HISS predicts that In1 Pd5 (No. 189) (on the lattice of Ag5In) has a density of states within about 0.2 eV of the Fermi energy of 0.371 states/eV per atom. LDA predicts that MgRhSb (F-43m) has a density of states within about 0.2 eV of the Fermi energy of 0.561 states/eV per atom, a mean Fermi speed of 7.403 10⁵ m/s, a VRH shear modulus G of 36.06 GPa, a Young's modulus (Voigt–Reuss–Hill average) of 97.96 GPa, a C11 of 163.0 GPa and a C12 of 91.18 GPa. HSE06 predicts that Al2 Fe1 Rh1 (No. 123) has a density of states within about 0.2 eV of the Fermi energy of 0.231 states/eV per atom, a spin polarization P close to the Fermi level of -26.88 %, a VRH shear modulus G of 134.4 GPa, a Young's modulus (Voigt–Reuss–Hill average) of 326.1 GPa, a C11 of 360.2 GPa and a C12 of 92.25 GPa. HSE06 gives Co1 Ti3 (No. 71) (+3% shear strain between [100] and [001]) a density of states within about 0.2 eV of the Fermi energy of 0.772 states/eV per atom, a mean Fermi speed of 3.341 10⁵ m/s, an energy difference ΔE with respect to the unstrained lattice of 3.044 meV/atom and a shearing stress (τ) of 2.177 GPa. r²SCAN gives Al1 Mo1 Nb4 (No. 123) a density of states within about 0.2 eV of the Fermi energy of 0.560 states/eV per atom, a direction-averaged Drude plasma frequency of 4.381 eV, a Drude plasma frequency for light polarized in the basal plane of 4.880 eV, an unscreened plasma frequency along c of 3.155 eV, a direction-averaged ρλ of 12.91 10⁻¹⁶ Ω m² and a ρλ figure of merit for basal-plane transport of 10.64 10⁻¹⁶ Ω m². WC gives La1 Si2 Y1 (No. 26) a density of states within about 0.2 eV of the Fermi energy of 0.682 states/eV per atom. LDA predicts that La2 Mg1 Sc1 (No. 25) has a density of states within about 0.2 eV of the Fermi energy of 1.333 states/eV per atom and a mean Fermi speed of 2.210 10⁵ m/s. PBEsol+SOC gives LaZn2GaAl (Imm2) a density of states within about 0.2 eV of the Fermi energy of 0.288 states/eV per atom. GGA-PBEsol predicts that HfPtZn2 (F-43m) has a density of states within about 0.2 eV of the Fermi energy of 0.394 states/eV per atom, a mean Fermi speed of 4.286 10⁵ m/s, a VRH shear modulus G of 25.02 GPa, a Young's modulus (Voigt–Reuss–Hill average) of 71.35 GPa, a C11 of 165.9 GPa and a C12 of 157.2 GPa. r2SCAN+D3(BJ) predicts that Ru1 W2 (No. 65) has a density of states within about 0.2 eV of the Fermi energy of 0.738 states/eV per atom. HISS+SOC predicts that C1 N3 Zr4 (No. 6) has a density of states within about 0.2 eV of the Fermi energy of 0.296 states/eV per atom. HSE06 predicts that Co2 Ge2 Sr1 (No. 139) has a density of states within about 0.2 eV of the Fermi energy of 0.207 states/eV per atom. OFR2 predicts that Ta2VSiC4 (P3m1) has a density of states within about 0.2 eV of the Fermi energy of 0.530 states/eV per atom. LDA predicts that Pt1 Ti4 (No. 166) has a density of states within about 0.2 eV of the Fermi energy of 1.400 states/eV per atom. HSE06 gives Au2 Pd1 Sn1 (No. 160) a density of states within about 0.2 eV of the Fermi energy of 0.320 states/eV per atom and a mean Fermi speed of 10.01 10⁵ m/s. GGA-PBEsol gives MgSn2HgTe4 (P2/m) a density of states within about 0.2 eV of the Fermi energy of 0.307 states/eV per atom. GGA-PBEsol predicts that Au1 Hf1 Ni1 Ti1 (No. 99) (on the lattice of TiTaNiAu) has a density of states within about 0.2 eV of the Fermi energy of 0.623 states/eV per atom, a mean Fermi speed of 3.438 10⁵ m/s, a direction-averaged Drude plasma frequency of 4.065 eV, a Drude plasma frequency for light polarized in the basal plane of 4.326 eV, an unscreened plasma frequency along c of 3.484 eV and a direction-averaged ρλ of 12.39 10⁻¹⁶ Ω m². HSE06 gives CaCoSn (P4/nmm) a density of states within about 0.2 eV of the Fermi energy of 0.370 states/eV per atom, a spin polarization P close to the Fermi level of 6.11 % and a maximum local spin moment of 1.951 Bohr magnetons. optB86b-vdW gives As1 B1 In3 P3 (No. 160) a density of states within about 0.2 eV of the Fermi energy of 0.053 states/eV per atom. HSE06 predicts that Ni2 Pb1 Sc2 (No. 71) has a density of states within about 0.2 eV of the Fermi energy of 0.246 states/eV per atom. LDA predicts that Ni1 Sn1 (No. 59) has a density of states within about 0.2 eV of the Fermi energy of 0.384 states/eV per atom and a mean Fermi speed of 5.738 10⁵ m/s. HSEsol predicts that Cu1 Ge1 Si1 Ti1 (No. 129) has a density of states within about 0.2 eV of the Fermi energy of 0.402 states/eV per atom. HSE06 predicts that Au3 In1 Zr4 (No. 123) has a density of states within about 0.2 eV of the Fermi energy of 0.815 states/eV per atom. rVV10 gives Ca1 Pt2 Zr2 (No. 139) a density of states within about 0.2 eV of the Fermi energy of 0.564 states/eV per atom. r²SCAN gives In1 La1 Mg2 Si1 (No. 107) a density of states within about 0.2 eV of the Fermi energy of 0.544 states/eV per atom, a direction-averaged Drude plasma frequency of 3.358 eV, a Drude plasma frequency for light polarized in the basal plane of 2.983 eV, an unscreened plasma frequency along c of 4.004 eV, a direction-averaged ρλ of 18.65 10⁻¹⁶ Ω m² and a ρλ figure of merit for basal-plane transport of 24.64 10⁻¹⁶ Ω m². GGA-PBEsol predicts that Ir5 Re1 (No. 65) (+3% biaxial strain in the (001) plane) has a density of states within about 0.2 eV of the Fermi energy of 0.808 states/eV per atom, an energy difference ΔE with respect to the unstrained lattice of 49.76 meV/atom and a mean in-plane stress (negative in compression) of 17.89 GPa. r²SCAN predicts that BaPdAlSi2 (I4mm) has a density of states within about 0.2 eV of the Fermi energy of 0.325 states/eV per atom, a direction-averaged Drude plasma frequency of 4.483 eV, a Drude plasma frequency for light polarized in the basal plane of 4.460 eV, an unscreened plasma frequency along c of 4.528 eV, a direction-averaged ρλ of 18.44 10⁻¹⁶ Ω m² and a ρλ figure of merit for basal-plane transport of 18.85 10⁻¹⁶ Ω m². r²SCAN gives Al4 Co5 Si1 (No. 123) a density of states within about 0.2 eV of the Fermi energy of 0.326 states/eV per atom, a spin polarization P close to the Fermi level of 55.20 % and a maximum local spin moment of 0.729 Bohr magnetons. MS-PBEl predicts that Al3 In3 Y2 (No. 47) has a density of states within about 0.2 eV of the Fermi energy of 0.433 states/eV per atom. HSE06 predicts that Al1 Co2 Si1 (No. 225) (+0.8% biaxial strain in the (110) plane) has a density of states within about 0.2 eV of the Fermi energy of 0.198 states/eV per atom, a spin polarization P close to the Fermi level of 24.74 %, a maximum local spin moment of 0.929 Bohr magnetons, an energy difference ΔE with respect to the unstrained lattice of 1.769 meV/atom and a mean in-plane stress (negative in compression) of 3.081 GPa. LDA predicts that Ba1 Cu2 Mg1 P2 (No. 164) has a density of states within about 0.2 eV of the Fermi energy of 0.077 states/eV per atom. vdW-DF-cx gives As2 In5 P1 Sb2 (No. 12) a density of states within about 0.2 eV of the Fermi energy of 0.519 states/eV per atom.